Simulation summary

r2SCAN+rVV10 run on (3-aminopropyl)triethoxysilane adsorbed on α-cristobalite SiO2(101) with 4.9 single silanols per nm², coverage 0.61 per nm², intact finished: deformation energy of the surface = 0.39 eV, deformation energy of the adsorbate = 0.12 eV, interaction energy of the deformed adsorbate and surface = -2.11 eV, nonlocal dispersion term of the adsorption energy = -0.52 eV
r2SCAN+rVV10 run on WCl5 on O-terminated TiN(111), with 1 ML O in the next-layer N sites and 1/3 of the O atoms capped by H, molecular adsorption, coverage 1.08 nm⁻² (remark: an idealized termination) finished: deformation energy of the surface = 0.16 eV, deformation energy of the adsorbate = 0.30 eV, interaction energy of the deformed adsorbate and surface = -1.81 eV, nonlocal dispersion term of the adsorption energy = -0.51 eV, zero-point energy change on adsorption = 0.01 eV, highest harmonic wavenumber of the adsorbate = 423 cm-1